Computed values

orthorhombic BaSn2F6 (barium tin fluoride) (#71) / OFR2 / electron band mass 0.81 m_0
ZnB2GeO6 (R-3) / r2SCAN / calculated E_g 4.77 eV
tetragonal NaCuC2 (sodium copper carbide) (#123), +2% (110) biaxial strain / r2SCAN (remark: without LO-TO splitting) / highest Γ-point phonon frequency 1944 1/cm
AuCl (I41/amd), -1.5% biaxial strain in the (001) plane / PBEsol / elastic strain energy 1.021 meV atom⁻¹ / mean in-plane stress σ_∥ (positive = tensile) -0.375 GPa
monoclinic LaGaOSeS (#11) / MACE-MPA-0 (machine-learned potential) / G_Hill 26.39 GPa / polycrystalline Young's modulus (Hill) 70.40 GPa / highest phonon frequency at q = 0 for the cell used in the calculation 638.2 1/cm / excess enthalpy over a mechanical mixture of Pbcm LaGaOS2 and Pbcm LaGaOSe2 9.762 meV atom⁻¹ / Poisson's ratio ν_H in the Hill approximation 0.334 / v_L (polycrystal) 4.324 km/s
trigonal Y3GaAl2N6 (yttrium gallium aluminum nitride) (#156) / MACE-MPA-0 (machine-learned potential) / second-order elastic constant C44 17.94 GPa / Poisson's ratio ν_H in the Hill approximation 0.390 / v_L (polycrystal) 5.958 km/s / transverse acoustic velocity v_T in polycrystalline form 2.526 km/s / Debye temperature from elastic constants 347.7 K
trigonal SrCa2O3 (strontium calcium oxide) (#164) / PBEsol / Debye temperature from elastic constants 561.6 K
trigonal Pb2HgSTe2 (#164) / HSE06 (remark: doubtful) / calculated E_g 0.44 eV
orthorhombic Ag-Cu-Ni compound Ag8CuNi (#65), +3% (001) biaxial strain / r2SCAN (remark: doubtful) / N(E) within ~0.2 eV of E_F 0.286 states/eV per atom / elastic strain energy 7.638 meV atom⁻¹
orthorhombic HgZn3S4 (mercury zinc sulfide) (#38) / HSE06 / calculated minimum vertical band gap 2.135 eV
orthorhombic HfSH2 (#31) / TPSS / calculated E_g 0.51 eV
tetragonal Ta-Pt-Cu compound TaPt2Cu (#139) / PET-OMAD-S (machine-learned potential) / second-order elastic constant C44 110.2 GPa / Poisson's ratio ν_H in the Hill approximation 0.333 / v_L (polycrystal) 4.460 km/s / transverse acoustic velocity v_T in polycrystalline form 2.231 km/s / Debye temperature from elastic constants 304.9 K